First-principles data

[a dielectric-dependent hybrid + SOC] β-AlInxGa1−xO3 (x = 0.25)/β-(AlxGa1−x)2O3 (x = 0.25) heterostructure, coherently strained to (010)-oriented β-Ga2O3: conduction band lineup (second layer measured from the first layer) = -0.150 eV, calculated band gap of the first layer = 5.733 eV, calculated band gap of the second layer = 5.440 eV
[r2SCAN+rVV10] phosphorene/BiOBr bilayer: Eb = 13.61 meV/Å^2, interfacial distance = 3.526 Å, interface dipole (ID) = 0.069 eV
[DFT-r2SCAN] TiIr3 on AlGaN2(000-1): interfacial energy σ = 1.62 J m⁻²
[r2SCAN+rVV10 with dielectric-dependent hybrid r2SCAN band edges] I-42d CuInSe2(110) on F-43m InP(110): valence band lineup (film measured from the substrate) = 0.29 eV
[DFT-r2SCAN] RhGa deposited on diamond(111): interfacial energy σ = 3.67 J m⁻²
[DFT-HSE06] F as an interstitial at the interface of SiO2 on Si0.75Ge0.25(001), 1.66×10¹⁴ per cm² (remark: another sort of site lies lower; energies inside the insulator are largely the cost of charging the slab; a lone dopant may differ; an idealized interface; this method failed its lab check): E(interstitial in Si0.75Ge0.25 bulk) − E(main interface site) = 1.45 eV, E(X_O, interface) − E(X, main interface site) = -0.40 eV, interfacial interstitial energy relative to the main interface site = 0.00 eV
[r2SCAN+rVV10 with HSE06 band edges] Ag3PS4(100) on a SrSi6N8(100) substrate: valence band lineup (film measured from the substrate) = 0.90 eV, conduction band lineup (film measured from the substrate) = -1.24 eV
[r2SCAN with hybrid band edges] amorphous Hf0.5Mg0.5O1.29N0.14 on GaN (remark: a learned potential made the glass): valence band discontinuity (barrier for holes from the semiconductor into the insulator) = 0.647 eV
[r2SCAN+rVV10 with HSE06 band edges] CsH(100) on an InSb(110) substrate: valence band lineup (film measured from the substrate) = -1.09 eV, conduction band lineup (film measured from the substrate) = 2.04 eV
[r2SCAN+rVV10] Zr2InN(0001) on a Cu3TaSe4(110) substrate (remark: this method failed a lab check: work of separation): ideal work of separation (W_sep) = 2.58 J m⁻²
[r2SCAN+rVV10 with HSE06 band edges] Fe(110) on HfO2(210) (polar orthorhombic hafnia structure): Schottky barrier height for electrons = 2.28 eV
[DFT-HSE06] substitutional Zn on Ge or Si sites at the Ge/Si(001) interface, sheet concentration of 1.69×10¹⁴ atoms/cm²: energy on the substitutional site in the interior of Si relative to the main interface site = 0.92 eV, relative energy (Ge site in the 2nd Ge atomic layer vs. main interface site) = 0.00 eV, energy on the substitutional site in the interior of Ge relative to the main interface site = -0.11 eV
[r2SCAN+rVV10 with HSE06 band edges] Ru(0001) on Al2O3(0001) (corundum structure): Schottky barrier height for electrons = 5.38 eV
[r2SCAN+rVV10] In(110) on a BiO2(11-1) substrate: shortest interatomic distance across the interface = 2.10 Å, dipole-induced potential shift at the interface = -0.64 eV
[HSE06 + SOC] Hg0.5Zn0.5S0.5Se0.5/ZnSe heterostructure, coherently strained to (001)-oriented ZnSe: conduction band lineup (second layer measured from the first layer) = 1.091 eV, valence band lineup (first layer measured from the second layer) = 0.080 eV, calculated band gap of the first layer = 1.152 eV, calculated band gap of the second layer = 2.323 eV
[DFT-r2SCAN] TiGe2 on Cd2SeTe(001): interfacial energy σ = 0.71 J m⁻²
[r2SCAN+rVV10 with HSE06 band edges] AgScO2(0001) on a 6H SiC(0001)B substrate: valence band lineup (film measured from the substrate) = -1.52 eV, conduction band lineup (film measured from the substrate) = -0.91 eV
[r2SCAN with HSE06 band edges] Au deposited on CdSe(0001) (remark: this method failed a lab check: a barrier's change between two contacts on one III–V crystal; this method failed a lab check: a barrier's change between two nitrides or other such compounds on Si or Ge): Schottky barrier height for electrons = 0.58 eV, Schottky barrier height for holes = 0.84 eV; vs observed: Au on CdSe: Schottky barrier for electrons 0.49 eV (300 K, n-type)
[r2SCAN+rVV10 with HSE06 band edges] cubic CuI(110) on a CuAlTe2(110) substrate, coincidence cell 2 (remark: this method missed its lab check): valence band lineup (film measured from the substrate) = -0.09 eV, conduction band lineup (film measured from the substrate) = 0.36 eV
[r2SCAN with HSE06 band edges] HfNi2Si2 deposited on CdZnTe2(001) (remark: this method failed its lab check): Schottky barrier height for electrons = 0.84 eV, Schottky barrier height for holes = 0.64 eV
[r2SCAN+rVV10] Sb(0001) on a Pd4S(001) substrate: ideal work of separation (W_sep) = 2.28 J m⁻², shortest interatomic distance across the interface = 2.59 Å, ΔΦ (film relative to the substrate) = -0.54 eV
[r2SCAN+rVV10] Ta2B(211) on a Ni3P(100) substrate: ideal work of separation (W_sep) = 5.02 J m⁻², shortest interatomic distance across the interface = 1.92 Å, ΔΦ (film relative to the substrate) = -0.11 eV
[r2SCAN+rVV10 with HSE06 band edges] GaS/MgPSe3 bilayer: conduction band lineup (top layer measured from the bottom layer) = 0.033 eV
[r2SCAN+rVV10] Pm-3m Pd3Sn(111) on P42/mnm TaO2(100): ideal work of separation (W_sep) = 1.28 J m⁻², shortest interatomic distance across the interface = 2.37 Å, ΔΦ (film relative to the substrate) = 0.36 eV